Compound  Symmetry  System  Functional  Remark  Result
LuCuSn  P63mc  electrons  r²SCAN+SOC  The undoped crystal's own electrons and holes change the coefficient by 10 μV/K or more up to 10²¹ per cm³ at 300 K, up to 10²¹ at 600 K and up to 10²¹ at 900 K, and the second set's often at heavier doping and lower temperature too. Those values hang on the overlap, and on giving electrons and holes the same relaxation time. r2SCAN can close a real gap. HSE06 gives these bands no gap  thermopower at 900 K for a doping level of 1e+18 cm⁻³ -29 uV/K; thermopower at 900 K for a doping level of 1e+19 cm⁻³ -29 uV/K; thermopower at 900 K for a doping level of 1e+20 cm⁻³ -30 uV/K; thermopower at 900 K for a doping level of 1e+21 cm⁻³ -31 uV/K
Ba2Sr3CaMg2Si4O16  Pm  electrons  r²SCAN+SOC  -  peak relaxation-time-normalized power factor at 300 K 3.4 ×10¹⁰ W/(m K² s); peak relaxation-time-normalized power factor at 600 K 11 ×10¹⁰ W/(m K² s); peak relaxation-time-normalized power factor at 900 K 20 ×10¹⁰ W/(m K² s)
TbCuB5O10  Ibam  absolute temperature 300 K  r2SCAN  -  median heat-carrier speed in the least thermally conductive direction 2.3 km/s; median τ_ph (heat carriers, lowest-κ direction) 8.5 ps
Ba2ZnBiP  P21/m  -  r²SCAN+SOC  The undoped crystal's own electrons and holes change the coefficient by 10 μV/K or more up to 10¹⁸ per cm³ at 600 K and up to 10¹⁹ at 900 K, and the second set's often at heavier doping and lower temperature too. Those values hang on the gap, and on giving electrons and holes the same relaxation time. r2SCAN usually makes a gap too narrow. HSE06 gives these bands a gap of 0.64 eV  undoped electrical conductivity over relaxation time along the third principal axis at 300 K 0.00031 ×10¹⁸ per Ω m s; undoped electrical conductivity over relaxation time along the third principal axis at 600 K 0.048 ×10¹⁸ per Ω m s; undoped electrical conductivity over relaxation time along the third principal axis at 900 K 0.29 ×10¹⁸ per Ω m s
ScSeS  P-1  -  r2SCAN  -  static relative permittivity 19.4
ordered Mg0.75Zn0.25Se  P-43m  holes  HSE06+SOC  -  thermopower at 300 K for a doping level of 1e+18 cm⁻³ 569 uV/K; thermopower at 300 K for a doping level of 1e+19 cm⁻³ 372 uV/K; thermopower at 300 K for a doping level of 1e+20 cm⁻³ 187 uV/K; thermopower at 300 K for a doping level of 1e+21 cm⁻³ 64 uV/K
lithium fluoroborate (LiBF4)  P3121  holes  HSE06+SOC  The holes are so heavy that they may hop rather than move in bands, which the calculation assumes  thermopower at 300 K for a doping level of 1e+18 cm⁻³ 878 uV/K; thermopower at 300 K for a doping level of 1e+19 cm⁻³ 680 uV/K; thermopower at 300 K for a doping level of 1e+20 cm⁻³ 482 uV/K; thermopower at 300 K for a doping level of 1e+21 cm⁻³ 284 uV/K
Sb2SeS2  C2/m  -  HSE06+SOC  -  electrical conductivity per relaxation time σ/τ of the undoped material in its most conductive direction at 900 K 0.0033 ×10¹⁸ per Ω m s; second-highest principal conductivity over scattering time at 900 K without doping 0.0021 ×10¹⁸ per Ω m s; undoped electrical conductivity over relaxation time along the third principal axis at 900 K 0.0010 ×10¹⁸ per Ω m s
B20 rhodium monosilicide  P213  -  r²SCAN+SOC  The undoped crystal's own electrons and holes change the coefficient by 10 μV/K or more up to 10²¹ per cm³ at 300 K, up to 10²¹ at 600 K and up to 10²¹ at 900 K, and the second set's often at heavier doping and lower temperature too. Those values hang on the overlap, and on giving electrons and holes the same relaxation time. HSE06 gives these bands no gap  undoped thermopower S at 300 K with relaxation time inversely proportional to the DOS -35 uV/K; undoped thermopower S at 600 K with relaxation time inversely proportional to the DOS -64 uV/K; undoped thermopower S at 900 K with relaxation time inversely proportional to the DOS -63 uV/K
DyCuOSe  P4/nmm  -  r2SCAN  -  electron–LO-phonon coupling constant α_e 0.943; polaron binding energy for electrons 32 meV; conduction-band polaron mass 0.30 m_e; hole Fröhlich coupling constant 1.85; polaron binding energy E_p (holes) 64 meV; polaron mass for holes 1.2 m_e
PdCrGeO6  P42nm  -  r²SCAN and PBEsol+U  -  largest ω_LO among the polar modes 789 cm-1
Sr3AlO4F  I4/mcm  absolute temperature 300 K  r2SCAN  -  lattice thermal conductivity (k_L) 1.9 W m-1 K-1; isotopically pure lattice thermal conductivity 1.9 W m-1 K-1; lattice thermal conductivity at a grain size of 100 nm 1.7 W m-1 K-1; thermal diffusivity α (lattice only) 0.78 mm²/s; volumetric heat capacity at constant volume 2.40 MJ/(m³ K); heat-capacity-weighted anharmonic phonon linewidth as a percentage of frequency 6.2
Sr3Ga2P4  C2/c  holes  r²SCAN+SOC  -  thermopower at 600 K for a doping level of 1e+18 cm⁻³ 504 uV/K; thermopower at 600 K for a doping level of 1e+19 cm⁻³ 310 uV/K; thermopower at 600 K for a doping level of 1e+20 cm⁻³ 140 uV/K; thermopower at 600 K for a doping level of 1e+21 cm⁻³ 56 uV/K
Mg2In2Se4S  P-3m1  at 300 K  r²SCAN+rVV10  -  median heat-carrier speed in the least thermally conductive direction 1.4 km/s; median τ_ph (heat carriers, lowest-κ direction) 45 ps
β-sodium metaaluminate  -  absolute temperature 300 K  r2SCAN  -  third-order force as a percentage of the second-order force for classical thermal displacements 16; four-phonon scattering as a percentage of all scattering of heat-carrying phonons 8; Wigner coherence term as a percentage of total κ_L 6
Ni3Sn-type Mn3Sn  -  -  r2SCAN  without LO-TO splitting  highest phonon wavenumber at q = 0 (without LO–TO splitting) 230 cm-1